When K3Bi3SnS8 in R-3m is calculated with r2SCAN+rVV10, the bulk modulus B is 40 GPa.
When ordered NaMg0.75Zn0.25H3 in P-1, No. 2 is calculated with r²SCAN, the bulk modulus B is 43 GPa.
We ran r²SCAN on ZrTaCo4 in F-43m, No. 216 and found that its bulk modulus B is 199 GPa.
We ran r²SCAN on CaPdPb2 in Cmcm, No. 63 and found that its bulk modulus B is 58 GPa.
We ran r²SCAN on Sc5Si6 in Cmmm, No. 65 and found that its bulk modulus B is 106 GPa.
We ran r²SCAN on FeSiN2 in Cc, No. 9 and found that its bulk modulus B is 205 GPa.
We ran r²SCAN on Gd2IrO6 in P212121, No. 19 and found that its bulk modulus B is 139 GPa.
We ran r2SCAN+U+rVV10 on Zn2In2Se5 in P3m1, No. 156 and found that its bulk modulus B is 52 GPa.
When NaCdZn2GaSe4S in P212121, No. 19 is calculated with r²SCAN, the bulk modulus B is 45 GPa.
We ran r2SCAN+rVV10 on Ta3AsS6 in P6322, No. 182 and found that its bulk modulus B is 89 GPa.
When Tl23Cu8MoBr48 in P-1, No. 2 is calculated with r2SCAN+U+rVV10, the bulk modulus B is 30 GPa.
We ran r²SCAN on TiRh6Be5 in Cmmm, No. 65 and found that its bulk modulus B is 223 GPa.